[optB88-vdW//rev-vdW-DF2] the reaction Pt(PF3)4(g) + 4 O3(g) → Pt(s) + 4 POF3(g) + 4 O2(g) (remark: this method missed its lab check, putting depositions too far uphill): ΔE_rxn (electronic) = -14.89 eV, reaction free energy at 200 °C with each gas at 1 bar = -16.77 eV, reaction free energy at 300 °C with each gas at 1 bar = -17.17 eV, reaction free energy at 400 °C with each gas at 1 bar = -17.54 eV
[r2SCAN+rVV10 + transition-state theory with a kT/h prefactor] an N dangling bond (backed by three Ga) near the interface of Al2O3 on GaN(0001), 1.0 Å into the GaN from interface 2, the N face, (000-1), of GaN against Al2O3, total charge 0, reaction: N-H + H′2 → N-H′ + HH′ (remark: one path at one site in one model; not checked against measurements): common logarithm of the forward rate coefficient in s⁻¹, with zero-point correction, at 125 °C = -24.5, common logarithm of the forward rate coefficient in s⁻¹, with zero-point correction, at 400 °C = -9.0, log10 of the reverse-reaction rate per second with zero-point vibrational energy correction, 125 °C = -24.5, log10 of the reverse-reaction rate per second with zero-point vibrational energy correction, 400 °C = -9.0
[PBEsol on r2SCAN geometries] MoP (P-6m2), dissolved Ta, rich limits set by the pure elements or spontaneous vacancies, ignoring other compounds (remark: the same calculation in r2SCAN missed its lab check; this route is in doubt): activation energy for Mo-vacancy-mediated diffusion at equilibrium under Mo-rich conditions, referenced to the most stable site = 6.60 eV, activation energy for Mo-vacancy-mediated diffusion at equilibrium under P-rich conditions, referenced to the most stable site = 5.07 eV
[HSE06-D3(BJ)//r2SCAN+rVV10] PdCl2 (bulk) (Pnnm), etch reaction PdCl2(s) + 2 H2(g) → PdH2(g) + 2 HCl(g) (remark: only r2SCAN+rVV10 has a lab check's verdict): ΔE_rxn per atom removed (overall reaction) = 3.16 eV
[r2SCAN molecular dynamics] BN (F-43m), recoiling N atom, bonded to 4 B, 184-atom cell at 0 K, kicked along [-0.2 -1 -0.57], 29° from pointing at a bonded neighbour, on a line that passes 0.8 Å from the B atom 1.4 Å ahead, one trajectory after a recoil of 35.7 eV: recoil atom displacement after 2.54 fs = 0.54 angstrom, recoil atom displacement after 3.58 fs = 0.74 angstrom, recoil atom displacement after 5.3 fs = 0.99 angstrom, recoil atom displacement after 8.21 fs = 1.34 angstrom, recoil atom displacement after 11.71 fs = 1.70 angstrom, recoil atom displacement after 17.1 fs = 2.11 angstrom
[ωB97M-V/SMD//B3LYP-D4] the aqueous cleavage of the Si-Si bond of SiH3-SiH3 (a cluster model of silicon) by F⁻, 6 further explicit waters, etchant at 1 mol/L, associative path (remark: this method missed its lab check; rough, as its top isn't a saddle): largest free energy barrier at 25 °C measured from the reactants or any preceding minimum = 80.4 kJ mol⁻¹, log₁₀(k_TST/s⁻¹) per bond (25 °C, [etchant] = 1 M) = -1.3, common logarithm of the per-bond second-order rate constant k_2 in L mol⁻¹ s⁻¹ (Eyring theory, 25 °C, infinite dilution) = -1.3
[HSE06-D3(BJ)//r2SCAN+rVV10 with a ωB97M-V cluster correction] Si(111) with a full layer of H, one on each top Si atom, etch step (*Si)SiI3 + I(g) → *Si• + SiI4(g) (I• breaking the last Si-Si back bond; once the site has reacted with 2 HI), simulation cell with a 1.15 nm² cross-section parallel to the surface (remark: not checked against measurements; other bonds change too; without the halogen atom's spin-orbit coupling): reaction energy from the separated reactants to the separated products = -1.08 eV
[r2SCAN+rVV10//rev-vdW-DF2] the reaction Si3H8* → SiH3SiH2SiH2* + H* on Si-terminated CoSi2(111) precovered with 1.8 PF3 per nm², 1.12 nm² cell (remark: the same calculation in rev-vdW-DF2 missed its lab check on clean surfaces' barriers): energy barrier for the surface reaction from the adsorbed initial state = 0.40 eV, reverse barrier referenced to the products adsorbed separately = 1.64 eV, transition-state energy relative to the gas-phase reactant = -0.18 eV
[PBEsol] anatase-type TiO2–ZrO2 superlattice with (100) stacking, 3/1 cation-layer sequence, vanishing stress, P21/m, ideal anatase a, b, c (remark: the same calculation in r2SCAN+rVV10 missed its lab check): soft-mode frequency along the a axis = 115 cm⁻¹, soft-mode wavenumber along b = 36 cm⁻¹, c-axis soft-mode frequency = 115 cm⁻¹, relative weight of the soft mode in the phonon part of the permittivity (E ∥ a) = 0.53, Δε_soft/ε_ion along b = 0.19, soft-mode fraction of the ionic dielectric constant along c = 0.15
[HSE06 on r2SCAN geometries] amorphous phase of In-Ga-Zn-O with 4:2:3 cation stoichiometry, O atom (bonded to 2 In, 1 Ga and 1 Zn; 3.55 Å from the defect) at an O vacancy with one H 2.2 Å away (charge -1; as H on metal; the missing O was bonded to 2 In and 2 Ga; the metals nearest to the vacant site are In at 1.5 Å, Zn at 1.7 Å, In at 2.3 Å, Ga at 2.8 Å and Ga at 3.7 Å) (remark: such values missed their lab check; a learned potential made the glass; metals trap two of the electrons, and in HSE06 such forms are almost never as stable as charge +1): NQCC C_Q for ¹⁷O = 2.17 MHz
[r2SCAN] zinc-blende AlAs (F-43m), O on As's site next to Si on Al's site, charge 0, C3v symmetry, local vibrational mode: the 7th highest of 8, shared by the defect's O and Si, in a phonon gap (remark: its lab check passed, but had no case like this): harmonic ¹⁶O → ¹⁸O isotope shift for the defect O atom = -5.0 cm⁻¹, Δω_harm (²⁸Si→³⁰Si at defect Si) = -3.8 cm⁻¹
[r2SCAN] polar orthorhombic (Pca21) ZrO2 with Lu on 6.25% of the cation sites and compensating vacancies on 1.56% of the O sites, Zr30Lu2O63 SQS supercell, one configuration, matched to the polar phase's (111) plane at 0% biaxial strain, own lowest-energy orientation (remark: not checked against measurements): pseudocubic short-axis length = 5.082 angstrom, intermediate pseudocubic lattice constant = 5.126 angstrom, longest cell edge in the pseudocubic setting = 5.285 angstrom
[r2SCAN-D4/SMD//B3LYP-D4] cleavage of the Si–N bond of the silicon nitride cluster model SiF3-NHSiH3 by H3PO4 in aqueous solution, 4 additional explicit H₂O, etchant at 1 mol L⁻¹, alternative pathway (associative) rather than the lowest found (remark: this method missed its lab check; rough, as a constrained structure stands in for a saddle; ωB97M-V's Si-N barriers are far below those from measured etch rates): largest free energy barrier at 25 °C measured from the reactants or any preceding minimum = 50.1 kJ mol⁻¹
[r2SCAN on r2SCAN+rVV10 geometries] OH-terminated amorphous SiO2 (4.1 OH nm⁻²), Ru atom (bonded to 3 O of the surface) of the adsorbed product of the step O-H* + O-Ru(EtCp)* → (O)2Ru* + EtCpH (earlier: Ru(EtCp)(dmpd) binds at O-H and loses dmpd as Hdmpd; dmpd = 2,4-dimethylpentadienyl), at a coverage of 0.69/nm² (remark: one small patch, and a learned potential made the glass; the surface is metastable, as it has a lower form; the product may have lower forms): Ru Bader charge (ground state) = 1.13 e, Ru atomic spin moment (ground state) = 3.24 μB
[r2SCAN+rVV10] amorphous Si2N2O with 1.7 NH2, 3.4 OH and 3.4 NH per nm², etch step (*O)SiF3 + HF(g) → *OH + SiF4(g) (HF breaking the last Si-O back bond, with a neighbouring group of the surface as the proton's relay; once the site has reacted with 2 HF; the site also has a dative bond to *NH2), at the Si that starts bonded to F at 1.64, F at 1.64, F at 1.67, N at 1.74 and O at 1.77 Å, whose 1.77 Å bond breaks, 1.18 nm² cell (remark: its edge-sharing tetrahedra may be unusually reactive; one patch of a glass that a learned potential made; one site of one small amorphous model; other bonds change too; the reference surface relaxed to a lower form; the surface is metastable, as it has a lower form): highest occupied energy level of the slab relative to vacuum after the reaction step and removal of any gaseous product = -4.98 eV, slab LUMO energy vs. vacuum after reaction, with any gas-phase product removed = -0.71 eV, change in outward dipole moment per cell after the reaction step and removal of any gaseous product, relative to the surface before the step = 0.73 e Å
[harmonic transition-state theory on RPBE//rev-vdW-DF2] reaction Rh(CH2CHCHCH2)(Cp)* → Rh(cyclo[CCHCHCHCH])(CH2CHCHCH2)* + H* on Rh(111) precovered with 7.6 CO per nm², 1.57 nm² of surface per periodic cell (remark: the barrier may be too low, as DFT didn't follow the whole path; may be too fast, as any rise to the separated fragments isn't counted): log10 of the reactive uptake coefficient at 300 °C, excluding site blocking by the layer = -22.8
[transition-state theory on r2SCAN+rVV10 with PBEsol's prefactor] single Zn adatom at a type-A step edge (square microfacet) of Hf(0001) (remark: this method missed its lab check on barriers; the program warned about an electronic state; the slab's magnetism may be an artefact): hopping rate per path for step descent at 25 °C = 53 s⁻¹, hopping rate per path for step descent at 100 °C = 7300 s⁻¹, hopping rate per path for step descent at 250 °C = 2e+06 s⁻¹, hopping rate per path for step descent at 400 °C = 4.5e+07 s⁻¹
[transition-state theory on PBEsol with r2SCAN+rVV10's prefactor] lone Ta adatom on stepped Re(0001) at the B step (triangular microfacet) (remark: the same calculation in r2SCAN+rVV10 missed its lab check on barriers; the prefactor is assumed, and may be tenfold off): rate constant k(25 °C) per path for descent of the step by the exchange mechanism = 0.00032 s⁻¹, rate constant k(100 °C) per path for descent of the step by the exchange mechanism = 0.47 s⁻¹, rate constant k(250 °C) per path for descent of the step by the exchange mechanism = 1900 s⁻¹, rate constant k(400 °C) per path for descent of the step by the exchange mechanism = 190000 s⁻¹
[r2SCAN] luzonite-type Ga3AlAs4, barium on the aluminum site, atomically ordered alloy: nearest-neighbour Ba–As distance, charge state +1 = 2.86 angstrom, magnitude of the Ba displacement from its lattice site for defect charge +1 = 1.05 angstrom, nearest-neighbour Ba–As distance, charge state 0 = 2.94 angstrom, magnitude of the Ba displacement from its lattice site for defect charge 0 = 0.96 angstrom, nearest-neighbour Ba–As distance, charge state -1 = 2.96 angstrom, magnitude of the Ba displacement from its lattice site for defect charge -1 = 0.77 angstrom
[PBEsol ΔSCF on r2SCAN geometries] TiN(001)/a-Al2O3/TiN(001) MIM structure, O atom (bonded to 3 Al at 1.73 to 1.82 Å; 2.7 Å from the defect's centre; 3.8 Å into the amorphous Al2O3 from the electrode's outer plane) at interstitial O (1.9 Å into the amorphous Al2O3 from the electrode's outer plane) in a stack (remark: atoms' shifts narrowly missed their lab check; one small model of the interface; the stack has a lower, rebuilt form; includes a wider rearrangement of the stack): O 1s chemical shift relative to the same atom in the absence of the defect = -0.33 eV, ΔE_B^initial(O 1s) vs. the same atom without the defect = -0.38 eV, contribution of final-state screening to the oxygen 1s XPS shift compared with the same atom without the defect = 0.05 eV
[HSE06] wurtzite GaN (P63mc), Ca on Ga's site next to Mn on Ga's site, charge -1, spin 2, about Cs symmetry, nucleus: Ga with 4 N at 1.92 to 1.96 Å, 3.21 Å from the atom with the most spin, mean of 2 alike: e²qQ/h for ⁶⁹Ga = -4.91 MHz, EFG asymmetry parameter η = 0.35, net unpaired spin inside the atomic Voronoi polyhedron = 0.012 electrons, atomic s spin population ρ_s (PAW sphere) = 0.003 electrons, p-projected spin magnetization within the atom's PAW sphere = 0.005 electrons, N_d↑ − N_d↓ in the atom's PAW sphere = 0.003 electrons
[r2SCAN] amorphous Ga-Zn-O with Ga:Zn = 1:2, Ga atom (bonded to 4 O; 2.46 Å from the defect) at interstitial H (charge -1; as a hydroxyl; nearest metals Ga at 2.5 Å, Zn at 2.6 Å, Zn at 2.7 Å, Zn at 2.8 Å and Ga at 2.8 Å) (remark: such values missed their lab check; a learned potential made the glass; metals trap two of the electrons, and in HSE06 such forms are almost never as stable as charge +1): ⁷¹Ga quadrupolar coupling constant C_Q = 19.2 MHz, EFG asymmetry parameter η = 0.70
[LAK on r2SCAN geometries] amorphous In-Zn oxide (In:Zn = 1:5), O atom (neighbours Zn at 1.94 Å (which has 4 O), Zn at 1.99 Å (4 O), Zn at 2.10 Å (5 O), In at 2.15 Å (6 O); 3.1 Å from the defect) at an O vacancy (charge +2; the missing O was bonded to 4 Zn; nearest metals Zn at 2.2 Å, Zn at 2.2 Å, Zn at 2.3 Å, Zn at 2.6 Å and In at 2.9 Å) (remark: such values missed their lab check; a learned potential made the glass): NQCC C_Q for ¹⁷O = 2.11 MHz, EFG asymmetry parameter η = 0.63
[r2SCAN] hydroxylated monoclinic HfO2(001), with 7.6 bridging OH per nm², then modified (OH replaced by Br: 5.7 per nm²), recoil ejection of HfBr from the surface, kick along the outward surface normal applied to HfBr as a unit, bridging ligands included, 4 Hf-O, 1 Hf-Br and 1 Br-Hf surface bonds, Hf 2.67 Å beneath the topmost atom, 1.06 nm² supercell, T = 0 K: average Hf-O bond length to the surface before the kick = 2.06 angstrom, d(Hf–Br) for the bond to the surface before the kick = 2.85 angstrom, d(Br–Hf) for the bond to the surface before the kick = 2.96 angstrom, intragroup Hf-Br bond length before the kick = 2.61 angstrom, sum of Bader charges over the group's atoms prior to recoil = 1.88 e, initial Bader charge of the Hf recoil atom = 2.49 e
[r2SCAN+rVV10 on r2SCAN geometries] initially bare cubic TaN(100), then modified (N replaced by 3 F: 5.2 per nm²), recoil ejection of F from the surface, primary knock-on atom F in the topmost position, 2 F–Ta bonds to the slab, directed along the normal toward vacuum, 0.77 nm² cell, 0 K (remark: not checked against measurements): unrelaxed removal energy of neutral F (all atoms fixed) = 6.14 eV
[HSE06] rhombohedral LaAlO3 (R-3c), N on O's site next to a vacancy of Al, in its lowest form at each charge (remark: rough, as the host's stress is far from linear; not checked against measurements): ΔE_form at ε_vol = -1.5% (hydrostatic), q = +2, E_F at VBM = 138 meV, ΔE_form at ε_vol = +1.5% (hydrostatic), q = +2, E_F at VBM = -160 meV, ΔE_form (+2% biaxial strain, (001) plane, q = +2, E_F at VBM) = -308 meV, formation energy at -1% strain under [100] uniaxial stress relative to the unstrained crystal, charge state +2, energetically most favourable orientation, Fermi level at the valence band maximum = 151 meV, formation energy at +1% strain under [100] uniaxial stress relative to the unstrained crystal, charge state +2, energetically most favourable orientation, Fermi level at the valence band maximum = -43 meV
[r2SCAN] amorphous In-Ga oxide (In:Ga = 3:1), O atom (bonded to 1 In and 2 Ga; 3.83 Å from the defect) at interstitial H (charge -1; as a hydroxyl; nearest metals In at 2.5 Å, In at 2.6 Å, In at 2.8 Å, In at 3.0 Å and In at 3.3 Å) (remark: not checked against measurements; a learned potential made the glass; it may ionize in a larger cell; metals trap two of the electrons, and in HSE06 such forms are almost never as stable as charge +1; without the cell's charged background, about 0.2 eV higher per unit of positive charge; with the core hole its sign may differ): initial-state oxygen 1s core-electron binding energy minus its mean value in the film without defects = 0.51 eV, initial-state contribution to the O 1s binding energy shift, referenced to the same atom with no defect present = 0.07 eV
[optB86b-vdW on r2SCAN geometries] Mo3Si (Pm-3n, #223), diffusion of interstitial tantalum (remark: not checked against measurements): barrier to long-range 3D migration = 1.97 eV, formation energy of the highest transition state for Ta migration, referenced to bulk Ta = 8.84 eV, true interstitial energy above the ground-state configuration on a host lattice site = 1.48 eV, activation energy for migration as a true interstitial, with no stop on a host atom's site = 0.96 eV
[harmonic transition-state theory on rev-vdW-DF2] the reaction AlH(N(CH3)2)2* → AlH(N(CH3)2)* + N(CH3)2* on Al-terminated NiAl(100) (remark: this method missed its lab check on barriers): log₁₀ of the forward rate constant k_f (s⁻¹) at 200 °C = 4.8, log₁₀ of the forward rate constant k_f (s⁻¹) at 300 °C = 6.4, log₁₀ of the forward rate constant k_f (s⁻¹) at 400 °C = 7.5, log10 of the reverse rate coefficient in s⁻¹ per surface site at 300 °C, for unit coverages of the reacting species = 6.5, log₁₀ of the surface reaction probability per collision from the gas phase at 300 °C = 0.0
[rev-vdW-DF2] IrH(CO)4* dissociation into IrH(CO)3* and CO* on Ir(111) with 5.8 preadsorbed NH per nm², 1.03 nm² of surface per periodic cell (remark: the layer rearranges into a higher form than its reference, and a lower one may exist; an earlier saddle may be higher): Ir–C distance in the transition state, breaking bond = 3.03 angstrom, magnitude of the TS imaginary frequency with the slab atoms held fixed = 141 cm⁻¹, q_Bader(ads) at the TS = -0.48 e, E_ZPE(TS) − E_ZPE(IS) = -0.02 eV
[r2SCAN+rVV10 on rescaled rev-vdW-DF2 geometries] Mn-doped stepped Ru(10-15) (one substitutional dopant in the top plane) (remark: the same calculation in rev-vdW-DF2 missed its lab check on pure metals): E_f(Mn_Ru) referenced to a free Mn atom and solid Ru = -4.36 eV, impurity segregation energy, E(this site) − E(same site type 3.9 Å deep) = -0.89 eV
[r2SCAN+rVV10] Ca- and Ta-codoped o-HfO2 (Pca2₁), Ca at 3.12% and Ta at 6.25% of the cation sublattice, zero stress, single Hf29Ta2CaO64 SQS cell, homogeneous polarization switching with polar and spacer layers interchanged (remark: not checked against measurements; another path to the same state is lower): activation barrier for ferroelectric switching = 83.0 meV per formula unit